wurtzite AlN, point defect Ru_Al, charge -1, spin 1, about C3v symmetry, nucleus: Al with 4 N at 1.88 to 1.90 Å, 5.41 Å from the atom with the most spin, mean of 3 alike; PBEsol on HSE06 geometries (remark: the ground state is unsure); e²qQ/h of ²⁷Al 2.04 MHz; spin density integrated over the atom's Voronoi cell 0.002 electrons
amorphous In-Ga oxide (In:Ga = 1:1), O atom (bonded to 2 In and 1 Ga at 1.93 to 2.11 Å), defect-free, quenched sample 7; HSE06 on r2SCAN geometries (remark: such values missed their lab check; a learned potential made the glass); ¹⁷O quadrupolar coupling constant C_Q 5.30 MHz
α-quartz SiO2(10-10) with 7.6 vicinal silanols per nm², etch step (*O)3Si(OH) + HF(g) → (*O)2SiF(OH) + *OH (HF breaking the Si-O back bond), 1.31 nm² cell; HSE06-D3(BJ)//r2SCAN+rVV10 with a ωB97M-V cluster correction (remark: r2SCAN+rVV10 missed its lab check on barriers); reaction barrier measured from the adsorbed initial state 2.06 eV; transition-state energy minus the sum of the isolated reactant energies 1.42 eV
TaSi2 in P6_222, no. 180, vacancy-mediated migration of Sn, on Si's site, paired with a vacancy of Si, rich limits set by the pure elements or spontaneous vacancies, ignoring other compounds; PBEsol on r2SCAN geometries (remark: the same calculation in r2SCAN missed its lab check; diffusion in real samples may be far faster); activation energy of diffusion with equilibrium vacancies, Ta-rich 2.03 eV; activation energy of diffusion with equilibrium vacancies, Si-rich 2.90 eV